DFT results

crystal	space group	theory	remark	transverse speed of sound in a polycrystal [km/s]	elastic Debye temperature [K]
NaSr2AcTeSe3	Pm	MACE-MPA-0 (machine-learned potential)	-	2.122	219.7
Al3Ir2Mn	No. 123	HSE06 hybrid DFT	doubtful: it relaxed to a cell whose proportions differ from the given one's by over 8%	3.053	418.8
Ba4Pt4ZnCd3	Imm2	PET-MAD-S 1.6 (machine-learned potential)	-	1.369	151.3
AgHfPdRh	No. 47	DFT (PBEsol)	-	2.626	348.6
CdHgSTe	Pmm2	HSE06 hybrid DFT	-	1.545	166.0
CdS4Te2Zn5	No. 8	Stillinger-Weber (force field)	-	2.613	304.2
LuGaNb2O8	Cm	DFT (PBEsol)	-	2.839	399.4
Ta4NbV2	Cmmm	PET-OMAD-S (machine-learned potential)	-	2.006	264.3
CoFe2Ta2V	No. 12	PET-OMat-S (machine-learned potential)	-	2.596	365.2
Na2SnZrSeS3	Pm	DFT (PBEsol)	-	2.644	310.5
SrCd2C3N6	C2/m	PET-OMAD-S (machine-learned potential)	-	2.248	312.6
Nb2CoNi5	C222	MACE-MPA-0 (machine-learned potential)	-	3.432	491.6